First-principles data

Within r²SCAN, Ca substituting for Al at the (01-12) twin boundary in corundum Al2O3 (most stable site, charge -1, one solute atom per 0.98 nm²) (remark: no finite-size charge correction) is found to have a shortest Ca-O distance from the solute of 2.11 Å, a shortest Ca-Al distance from the solute of 2.77 Å, a Bader charge of the Ca solute of 1.52 e and a Voronoi volume of the Ca solute of 10.2 Å³.